First-principles data

We ran DFT (LDA) on a single layer of Ga2S3 adopting an α-In2Se3-type lattice (in a form with sixfold metals and the middle anion centred (AbCaB), on its own relaxed lattice) (remark: not checked against measurements) and found that its ΔE relative to the polar phase is 282.20 meV per 5-atom cell.
When monolayer α-In2Se3 (at +4% biaxial strain, in a form with sixfold metals and the middle anion centred (AbCaB), on the polar form's lattice) is calculated with r²SCAN+rVV10 (remark: not checked against measurements), the ΔE relative to the polar phase is 253.26 meV per 5-atom cell.
We ran r²SCAN+rVV10 on a single layer of In2S3 adopting an α-In2Se3-type lattice (at -4% biaxial strain, in a form with sixfold metals and the middle anion centred (AbCaB), on the polar form's lattice) (remark: not checked against measurements) and found that its ΔE relative to the polar phase is -136.80 meV per 5-atom cell.
We ran DFT-r2SCAN on a single layer of Ga2Se3 adopting an α-In2Se3-type lattice (at +4% biaxial strain, in a form with sixfold metals and the middle anion moved along a lattice vector, on the polar form's lattice) (remark: not checked against measurements) and found that its ΔE relative to the polar phase is -67.85 meV per 5-atom cell.